Computed values

[r2SCAN] dangling bond on an N atom bonded to two Si, near Si3N4/polar-GaN interfaces, 3.3 Å into the amorphous Si3N4 from interface 1, the Ga face, (0001), of GaN against Si3N4, total charge 0, reaction: N• + H2 → N-H + H (remark: one path at one site in one model; not checked against measurements): initial-state energy, EIS, with the lone neutral dangling bond and H2 in the gas phase as the energy zero = 0.45 eV, relative energy of the transition state (zero: separated neutral dangling bond and H2 gas molecule) = 0.65 eV, ΔEFS vs. DB⁰ + H2(g) = -0.04 eV, reaction energy from isolated reactants to isolated products = -0.04 eV